{"compound": "Σ53 (6-41)[11-2] symmetric tilt grain boundary in CsCl-type RuAl", "method": "DFT (PBEsol)", "remark": "not checked against measurements", "GB energy [J/m²]": 1.758}
{"compound": "Σ37 (750)[001] symmetric tilt grain boundary in fcc Rh", "method": "DFT (PBEsol)", "remark": "the same calculation in r2SCAN missed its lab check", "GB energy [J/m²]": 1.638}
{"compound": "Σ61 (650)[001] symmetric tilt grain boundary in fcc Al", "method": "DFT (r2SCAN)", "remark": "this method missed its lab check", "GB energy [J/m²]": 0.42, "excess volume per area, ΔV/A [angstrom]": 0.24}
{"compound": "(323) twin boundary of C11b-WSi2", "method": "RPBE", "remark": "not checked against measurements", "GB energy [J/m²]": 1.453}
{"compound": "symmetric tilt grain boundary in hcp Ru with tilt axis [1-100] and grain boundary plane (1 1 -2 11)", "method": "DFT (r2SCAN)", "remark": "this method missed its lab check", "GB energy [J/m²]": 2.113, "excess volume per area, ΔV/A [angstrom]": 0.28}
{"compound": "CSL Σ=3 asymmetric tilt boundary in fcc Cu, with (22-1) of one grain facing (001) of the other and a common [1-10] tilt axis", "method": "DFT (r2SCAN)", "remark": "this method missed its lab check", "GB energy [J/m²]": 0.639, "excess volume per area, ΔV/A [angstrom]": 0.17}
{"compound": "Σ25 (534)[11-2] symmetric tilt grain boundary in fcc Ir", "method": "DFT (r2SCAN)", "remark": "this method missed its lab check", "GB energy [J/m²]": 1.595, "excess volume per area, ΔV/A [angstrom]": 0.30}
{"compound": "Σ9 (114)[1-10] symmetric tilt grain boundary in bcc Mo", "method": "RPBE", "remark": "the same calculation in r2SCAN missed its lab check", "GB energy [J/m²]": 1.856}
{"compound": "Σ75 (7-51)[11-2] symmetric tilt grain boundary in bcc W", "method": "RPBE", "remark": "the same calculation in r2SCAN missed its lab check", "GB energy [J/m²]": 2.451}
{"compound": "asymmetric 46.4° grain boundary (12 -11 5)/(16 -3 -5) (Σ29) in CsCl-type NiAl", "method": "DFT (r2SCAN)", "remark": "not checked against measurements", "GB energy [J/m²]": 1.27}
{"compound": "symmetric [010] tilt grain boundary on the (102) plane in beta-tin", "method": "DFT (PBEsol)", "remark": "the same calculation in r2SCAN missed its lab check; a lower structure may exist; may depend on the cell's size; sensitive to the k-points", "GB energy [J/m²]": 0.297}
{"compound": "Sigma-3 (441)/(225)[1-10] asymmetric tilt grain boundary in face-centered cubic Ag", "method": "DFT (PBEsol)", "remark": "the same calculation in r2SCAN missed its lab check; sensitive to the k-points", "GB energy [J/m²]": 0.252}
{"compound": "the (116)[1-10] symmetric tilt grain boundary in C11b MoSi2", "method": "DFT (r2SCAN)", "remark": "not checked against measurements", "GB energy [J/m²]": 1.247, "excess volume per area, ΔV/A [angstrom]": 0.15}
{"compound": "the Σ17 (410)[001] symmetric tilt grain boundary in fluorite NiSi2", "method": "DFT (r2SCAN)", "remark": "not checked against measurements; a lower structure may exist", "GB energy [J/m²]": 1.1, "excess volume per area, ΔV/A [angstrom]": 0.41}
{"compound": "(32-52) twin boundary in WC-type WC", "method": "DFT (r2SCAN)", "remark": "not checked against measurements", "GB energy [J/m²]": 3.666, "excess volume per area, ΔV/A [angstrom]": 0.29}
{"compound": "rock-salt TaC Σ3 (110)/(114)[1-10] asymmetric tilt grain boundary", "method": "RPBE", "remark": "not checked against measurements", "GB energy [J/m²]": 1.414}